Computed values

Ta4C3P in No. 221; PET-OMat-S (machine-learned potential) (remark: doubtful: the cell and its end members may not have kept one structure); enthalpy of mixing ΔH_mix from the Fm-3m end members TaC and TaP 277.3 meV/atom